Simulation summary

| Compound | Space group | System | Method | Result |
|---|---|---|---|---|
| Sc₄SnO₈ (scandium tin oxide) | C2/m | - | GGA-PBEsol | lattice constant a 12.90 angstrom; b 3.260 angstrom; cell parameter along the c axis 10.15 angstrom |
| CuAl₂SiN₄ | P-6m2 | point defect Ag_Cu, 1/4 substitution | GGA-PBEsol | lattice constant a 3.193 angstrom; cell parameter along the c axis 9.151 angstrom; avg. dopant–NN distance (3 neighbors) 2.004 angstrom; change in average atomic volume 2.156 % |